Task: estimate the a mean-field microkinetic model on rev-vdW-DF2 (worse than guessing on published processes) result for Rh deposition on a Rh(211) substrate by thermal ALD with sequential CpRh(η2-C2H4)2 and O2 exposures (doses: 10 Pa for 2 s then 100 Pa for 10 s, with 5 s purges) (remark: this model missed its lab check; every site acts as a step edge in the model; the precursor already loosens a ligand as it lands; the model has no sink for the precursor's carbon, so any that stays limits growth; saturation is unsure, as dense layers rebuild the surface; self-limited growth).
Answer: net Rh growth per cycle (200 °C) 3.1 atoms/nm², net Rh growth per cycle (300 °C) 3.6 atoms/nm² and net Rh growth per cycle (400 °C) 2.9 atoms/nm²